DFT results

Compound; Space group; Theory; Remark; Result; experimental value
La₂YIr₉; #166; DFT (r2SCAN); -; "La 5d PDOS per atom integrated over occupied states 2.3; occupied La 5d band center relative to the Fermi level -2.88 eV; La 4f PDOS per atom integrated over occupied states 0.2; occupied La 4f band center relative to the Fermi level -1.85 eV; Y 4d PDOS per atom integrated over occupied states 2.0; occupied Y 4d band center relative to the Fermi level -2.97 eV"; -
Ag₅S; #65; DFT (r2SCAN); metallic, and in good metals electrons carry most of the heat; "bulk-to-shear modulus ratio 4.51; speed of sound (longitudinal) 3.68 km/s; sound velocity vT (shear mode) 1.52 km/s; average speed of sound 1.72 km/s; Debye temp. 198 K; theoretical minimum κL 0.56 W/(m·K)"; -
AgMg2NpO6; R3; r2SCAN shifted to the HSE06 gap + spin-orbit coupling; -; "calculated onset energy in excess of the band gap Eg 0.05 eV; photon energy at which the direct absorption coefficient reaches 10 μm⁻¹ 1.89 eV; direct absorption coefficient at 589 nm 33 per μm; ideal PCE at 0.5 μm absorber thickness (direct transitions only) 21.7 %"; -
AlAsO₄; #152; r2SCAN shifted to the HSE06 gap; -; "ordinary refractive index at 589 nm 1.60; RI at 589 nm (along c) 1.61"; refractive index = 1.596 (alarsite, at 589 nm, in the basal plane), refractive index = 1.608 (alarsite, at 589 nm, along c)
Hg₂AsCl₂; #12; r2SCAN+rVV10; -; 46 component of the elastic stiffness tensor in Voigt notation -2.8 GPa; -
Sr₂Pd; #62; DFT (r2SCAN); -; "Pd 4d PDOS per atom integrated over occupied states 9.7; occupied Pd 4d band center relative to the Fermi level -2.71 eV"; -
ZrTa8Nb2; C2/m; DFT (r2SCAN); -; "reflectance dip wavelength 540 nm; R_min at the reflectivity dip 40 %"; -
La6As2Te3S; C2/m; r2SCAN+rVV10; -; "plasma energy 2.55 eV; square root of the mean-square Fermi velocity 4.34 ×10⁵ m/s; bulk resistivity × electron mean free path 34.9 ×10⁻¹⁶ Ω m²; plasma frequency along the direction where it is lowest 2.13 eV; ωp,max 2.80 eV; ρλ product along the best axis 29.4 ×10⁻¹⁶ Ω m²"; -